Calculated properties

Formula	Case	Theory	Remark	Voronoi spin population of the atom [electrons]	Integrated s spin density inside the atomic PAW sphere [electrons]	Spin-up minus spin-down p occupation in the atom's PAW sphere [electrons]	d-projected spin magnetization within the atom's PAW sphere [electrons]	f-projected spin magnetization within the atom's PAW sphere [electrons]
baddeleyite-type hafnium(IV) oxide	Lu–La defect pair ($\mathrm{Lu_{Hf}}$–$\mathrm{La_{Hf}}$), charge -1, spin 1/2, about C1 symmetry, nucleus: La with 7 O at 2.24 to 2.45 Å, part of the defect, 2.3 Å from the atom with the most spin	HSE06	this charge is never the stable one	0.032	0.004	0.020	0.006	0.004